Computed values

gaseous RuBr(CO)2, name: bromodicarbonylruthenium; binary-encounter-Bethe (BEB) theory on Hartree-Fock orbitals with an ωB97M-V threshold (remark: not checked against measurements; Hartree-Fock's electronic state may differ from DFT's); total electron impact ionisation cross-section at 70 eV: 13.5 Å²; total electron impact ionisation cross-section at 100 eV: 13.4 Å²; total electron impact ionisation cross-section at 200 eV: 11.0 Å²; total electron impact ionisation cross-section at 500 eV: 6.68 Å²; total electron impact ionisation cross-section at 1000 eV: 4.11 Å²
gaseous Hdmae, name: 2-dimethylaminoethanol; binary-encounter-Bethe (BEB) theory on Hartree-Fock orbitals with an ωB97M-V threshold (remark: not checked against measurements); total electron impact ionisation cross-section at 70 eV: 14.1 Å²; total electron impact ionisation cross-section at 100 eV: 14.0 Å²; total electron impact ionisation cross-section at 200 eV: 11.4 Å²; total electron impact ionisation cross-section at 500 eV: 6.83 Å²; total electron impact ionisation cross-section at 1000 eV: 4.17 Å²
gaseous WH2F, name: fluorodihydridotungsten; binary-encounter-Bethe (BEB) theory on Hartree-Fock orbitals with an ωB97M-V threshold (remark: not checked against measurements; Hartree-Fock's electronic state may differ from DFT's); total electron impact ionisation cross-section at 70 eV: 6.75 Å²; total electron impact ionisation cross-section at 100 eV: 6.65 Å²; total electron impact ionisation cross-section at 200 eV: 5.45 Å²; total electron impact ionisation cross-section at 500 eV: 3.32 Å²; total electron impact ionisation cross-section at 1000 eV: 2.04 Å²
gaseous WOCl2, name: dichlorooxotungsten; binary-encounter-Bethe (BEB) theory on Hartree-Fock orbitals with an ωB97M-V threshold (remark: not checked against measurements; Hartree-Fock's electronic state may differ from DFT's; a ground state's spin is unsure); total electron impact ionisation cross-section at 70 eV: 11.1 Å²; total electron impact ionisation cross-section at 100 eV: 10.9 Å²; total electron impact ionisation cross-section at 200 eV: 8.82 Å²; total electron impact ionisation cross-section at 500 eV: 5.25 Å²; total electron impact ionisation cross-section at 1000 eV: 3.20 Å²
gaseous SnOI, name: iodooxotin; binary-encounter-Bethe (BEB) theory on Hartree-Fock orbitals with an ωB97M-V threshold (remark: not checked against measurements); total electron impact ionisation cross-section at 70 eV: 10.2 Å²; total electron impact ionisation cross-section at 100 eV: 9.43 Å²; total electron impact ionisation cross-section at 200 eV: 7.04 Å²; total electron impact ionisation cross-section at 500 eV: 3.96 Å²; total electron impact ionisation cross-section at 1000 eV: 2.36 Å²
gaseous SnH3(OSiMe3), name: trihydrido(trimethylsiloxo)tin; binary-encounter-Bethe (BEB) theory on Hartree-Fock orbitals with an ωB97M-V threshold (remark: not checked against measurements); total electron impact ionisation cross-section at 70 eV: 17.8 Å²; total electron impact ionisation cross-section at 100 eV: 17.1 Å²; total electron impact ionisation cross-section at 200 eV: 13.4 Å²; total electron impact ionisation cross-section at 500 eV: 7.74 Å²; total electron impact ionisation cross-section at 1000 eV: 4.66 Å²
gaseous Hf(OMe)4(AsH3), name: (arsine)tetramethoxohafnium; binary-encounter-Bethe (BEB) theory on Hartree-Fock orbitals with an ωB97M-V threshold (remark: not checked against measurements; Hartree-Fock's electronic state may differ from DFT's); total electron impact ionisation cross-section at 70 eV: 25.5 Å²; total electron impact ionisation cross-section at 100 eV: 25.3 Å²; total electron impact ionisation cross-section at 200 eV: 20.7 Å²; total electron impact ionisation cross-section at 500 eV: 12.4 Å²; total electron impact ionisation cross-section at 1000 eV: 7.57 Å²
gaseous Sn(OH)(acac), name: (acetylacetonato)(hydroxo)tin; binary-encounter-Bethe (BEB) theory on Hartree-Fock orbitals with an ωB97M-V threshold (remark: not checked against measurements); total electron impact ionisation cross-section at 70 eV: 18.4 Å²; total electron impact ionisation cross-section at 100 eV: 18.2 Å²; total electron impact ionisation cross-section at 200 eV: 14.9 Å²; total electron impact ionisation cross-section at 500 eV: 8.93 Å²; total electron impact ionisation cross-section at 1000 eV: 5.47 Å²
gaseous WFCl, name: chlorofluorotungsten; binary-encounter-Bethe (BEB) theory on Hartree-Fock orbitals with an ωB97M-V threshold (remark: not checked against measurements; its ionization threshold is unsure; Hartree-Fock's electronic state may differ from DFT's; a ground state's spin is unsure); total electron impact ionisation cross-section at 70 eV: 8.45 Å²; total electron impact ionisation cross-section at 100 eV: 8.30 Å²; total electron impact ionisation cross-section at 200 eV: 6.74 Å²; total electron impact ionisation cross-section at 500 eV: 4.06 Å²; total electron impact ionisation cross-section at 1000 eV: 2.49 Å²
gaseous In(NCO), name: (isocyanato)indium; binary-encounter-Bethe (BEB) theory on Hartree-Fock orbitals with an ωB97M-V threshold (remark: not checked against measurements); total electron impact ionisation cross-section at 70 eV: 8.13 Å²; total electron impact ionisation cross-section at 100 eV: 8.17 Å²; total electron impact ionisation cross-section at 200 eV: 6.92 Å²; total electron impact ionisation cross-section at 500 eV: 4.35 Å²; total electron impact ionisation cross-section at 1000 eV: 2.72 Å²
gaseous InCl(NMe3), name: chloro(trimethylamine)indium; binary-encounter-Bethe (BEB) theory on Hartree-Fock orbitals with an ωB97M-V threshold (remark: not checked against measurements); total electron impact ionisation cross-section at 70 eV: 17.7 Å²; total electron impact ionisation cross-section at 100 eV: 17.2 Å²; total electron impact ionisation cross-section at 200 eV: 13.8 Å²; total electron impact ionisation cross-section at 500 eV: 8.19 Å²; total electron impact ionisation cross-section at 1000 eV: 5.01 Å²
gaseous TiBr2, name: titanium dibromide; binary-encounter-Bethe (BEB) theory on Hartree-Fock orbitals with an ωB97M-V threshold (remark: not checked against measurements; Hartree-Fock's electronic state may differ from DFT's); total electron impact ionisation cross-section at 70 eV: 11.6 Å²; total electron impact ionisation cross-section at 100 eV: 10.9 Å²; total electron impact ionisation cross-section at 200 eV: 8.29 Å²; total electron impact ionisation cross-section at 500 eV: 4.75 Å²; total electron impact ionisation cross-section at 1000 eV: 2.85 Å²
gaseous BCl2(NHtBu), name: (tert-butylamino)dichloroborane; binary-encounter-Bethe (BEB) theory on Hartree-Fock orbitals with an ωB97M-V threshold (remark: not checked against measurements); total electron impact ionisation cross-section at 70 eV: 19.7 Å²; total electron impact ionisation cross-section at 100 eV: 19.3 Å²; total electron impact ionisation cross-section at 200 eV: 15.3 Å²; total electron impact ionisation cross-section at 500 eV: 8.95 Å²; total electron impact ionisation cross-section at 1000 eV: 5.41 Å²
gaseous Sb(SH)3, name: tris(sulfanyl)antimony; binary-encounter-Bethe (BEB) theory on Hartree-Fock orbitals with an ωB97M-V threshold (remark: not checked against measurements); total electron impact ionisation cross-section at 70 eV: 16.1 Å²; total electron impact ionisation cross-section at 100 eV: 14.9 Å²; total electron impact ionisation cross-section at 200 eV: 11.0 Å²; total electron impact ionisation cross-section at 500 eV: 6.07 Å²; total electron impact ionisation cross-section at 1000 eV: 3.59 Å²
gaseous SiMe3(nPr), name: trimethyl(propyl)silane; binary-encounter-Bethe (BEB) theory on Hartree-Fock orbitals with an ωB97M-V threshold (remark: not checked against measurements); total electron impact ionisation cross-section at 70 eV: 20.1 Å²; total electron impact ionisation cross-section at 100 eV: 19.4 Å²; total electron impact ionisation cross-section at 200 eV: 15.2 Å²; total electron impact ionisation cross-section at 500 eV: 8.78 Å²; total electron impact ionisation cross-section at 1000 eV: 5.29 Å²
gaseous GaMe2(OiPr), name: isopropoxodimethylgallium; binary-encounter-Bethe (BEB) theory on Hartree-Fock orbitals with an ωB97M-V threshold (remark: not checked against measurements); total electron impact ionisation cross-section at 70 eV: 18.1 Å²; total electron impact ionisation cross-section at 100 eV: 17.8 Å²; total electron impact ionisation cross-section at 200 eV: 14.5 Å²; total electron impact ionisation cross-section at 500 eV: 8.76 Å²; total electron impact ionisation cross-section at 1000 eV: 5.41 Å²